La3IrSi6O18 [P3] by r²SCAN -> computed energy gap 2.66 eV
Hf8Ti24N32Se [R3m], no spin by r²SCAN -> computed energy gap 0.00 eV
Rb24La7YSb16O48 [P-3m1] by HSE -> computed energy gap 4.00 eV
Y17CrZr6O36 [P1] by HSE -> computed energy gap 1.36 eV
MgMnB2O5 [P-1] by r²SCAN -> computed energy gap 3.47 eV
chalcopyrite CuAlSe2 by DD-r²SCANH with spin-orbit coupling -> computed energy gap 2.48 eV; vs experimental value: band gap = 2.6 eV
LaHfSbO6 [P312] by HSE -> computed energy gap 5.23 eV
Cr15Ta16PoO88 [R3m] by HSE -> computed energy gap 2.68 eV
Ag16In8Al8PoSe31 [P1] by HSEsol -> computed energy gap 1.38 eV
Rb2(SH)Br [P2_1/m] by G0W0 with spin-orbit coupling -> computed energy gap 6.17 eV
ZrSnI6 [P-31c] by r²SCAN+rVV10 -> computed energy gap 1.65 eV
TlTiWO5F [Ima2] by r²SCANh -> computed energy gap 4.24 eV